DFT results

According to RPBE//rev-vdW-DF2, the reaction Ru(acac)2(CO)2* → Ru(CH3C(O)CC(CH3)O)(acac)(CO)2* + H* on Al-terminated RuAl(100) precovered with 1.9 acac per nm² (1.61 nm² cell, acac: acetylacetonate) (remark: any barrier to entering the layer is left out) has an apparent activation energy relative to the gas-phase reactant of 0.55 eV.

At the optB88-vdW//rev-vdW-DF2 level, CH3CH2I* → CH3CHI* + H* on Cp-precovered Mo(110) (2.3 Cp/nm²) (surface cell area 1.75 nm²) (remark: the same calculation in rev-vdW-DF2 missed its lab check on clean surfaces' barriers; any barrier to entering the layer is left out; only an estimate, as no saddle converged; a reactant or product has no intact minimum; further bonds break past the saddle) shows an apparent activation energy relative to the gas-phase reactant of -0.95 eV.

According to RPBE//rev-vdW-DF2, the reaction Rh(C2H4)2(acac)* → Rh(CH3C(O)CHC(CH2)O)(C2H4)2* + H* on Rh(211) precovered with 11.2 H per nm² (1.78 nm² cell, acac: acetylacetonate) (remark: any barrier to entering the layer is left out) has an apparent activation energy relative to the gas-phase reactant of 1.41 eV.

According to r²SCAN+rVV10//rev-vdW-DF2, the reaction CO* → C* + O* on Si-terminated Mo3Si(110) precovered with 3.0 CO per nm² (surface cell area 1.35 nm²) (remark: the same calculation in rev-vdW-DF2 missed its lab check on clean surfaces' barriers; any barrier to entering the layer is left out) has an apparent activation energy relative to the gas-phase reactant of 0.22 eV.

According to RPBE//rev-vdW-DF2, TaCl5* dissociation to TaCl4* + Cl* over Si-precovered, Si-terminated TaSi2(10-12) (11.8 adatoms/nm²) (surface cell area 1.53 nm²) (remark: the top lies below the separated reactants or products) has an apparent activation energy relative to the gas-phase reactant of -0.04 eV and a transition-state energy relative to that on the clean surface, both referenced to the gas phase of -0.22 eV.

At the optB88-vdW//rev-vdW-DF2 level, dissociation of adsorbed CuI into Cu and I on the Al-terminated (001) surface of θ-CuAl2 at a precoverage of 15.7 Al adatoms per nm² (surface cell area 1.46 nm²) (remark: the same calculation in rev-vdW-DF2 missed its lab check on clean surfaces' barriers; the surface itself rearranges) shows an apparent activation energy relative to the gas-phase reactant of -3.39 eV and a transition-state energy relative to that on the clean surface, both referenced to the gas phase of -0.49 eV.

According to RPBE//rev-vdW-DF2, the reaction AlH(CH3)2* → Al(CH3)2* + H* on Al-terminated γ-TiAl(110) precovered with 7.3 I per nm² (surface cell area 1.37 nm²) (remark: the layer has a lower arrangement that the search missed; the surface itself rearranges; counts from the reactant's rearranged layer; the search may have missed a lower arrangement of the layer; may include a further rebuilding of the surface; the barrier may be too low, as DFT didn't follow the whole path; any barrier to entering the layer is left out) has an apparent activation energy relative to the gas-phase reactant of 0.20 eV.

At the RPBE//rev-vdW-DF2 level, NbF5* dissociation into NbF4* and F* on Si-terminated NbSi2(10-12) with 5.2 preadsorbed I atoms per nm² (surface cell area 1.53 nm²) (remark: any barrier to entering the layer is left out; the saddle is mainly another motion than the bond's breaking) shows an apparent activation energy relative to the gas-phase reactant of 0.33 eV.

According to optB88-vdW//rev-vdW-DF2, the reaction Ru(cymene)(chd)* → Ru(chd)* + cymene* on Ru(10-15) precovered with 5.9 NH per nm² (1.69 nm² cell, chd: 1,3-cyclohexadiene, cymene: p-cymene) (remark: the same calculation in rev-vdW-DF2 missed its lab check on clean surfaces' barriers; the barrier may be far too high, as the path may not begin at the reactant's lowest pose; the layer rearranges into a higher form than its reference, and a lower one may exist; the search may have missed a lower arrangement of the layer) has an apparent activation energy relative to the gas-phase reactant of -1.26 eV.

At the RPBE//rev-vdW-DF2 level, the reaction Ru(Me-amd)2(CO)2* → Ru(CH3NC(CH3)NCH2)(Me-amd)(CO)2* + H* on Ru/Si-terminated CsCl-type RuSi(110) (Me-amd: N,N'-dimethylacetamidinate) (remark: the barrier may be too low, as DFT didn't follow the whole path) shows an apparent activation energy relative to the gas-phase reactant of 2.53 eV.

At the r²SCAN+rVV10//rev-vdW-DF2 level, the surface reaction Ir(CH2CHCH2)(CO)3_ads → Ir(CH2CHCH)(CO)3_ads + H_ads on Ir(211) with 5.5 × 10¹⁴ cm⁻² of preadsorbed H (surface cell area 1.82 nm²) (remark: the same calculation in rev-vdW-DF2 missed its lab check on clean surfaces' barriers) shows an apparent activation energy relative to the gas-phase reactant of -3.08 eV.

According to r²SCAN+rVV10//rev-vdW-DF2, the reaction WOCl4* → WOCl3* + Cl* on Si-terminated tetragonal WSi2(112) precovered with 18.5 W per nm² (1.24 nm² cell) (remark: the same calculation in rev-vdW-DF2 missed its lab check on clean surfaces' barriers; the layer is metastable; further bonds break past the saddle) has an apparent activation energy relative to the gas-phase reactant of -8.13 eV.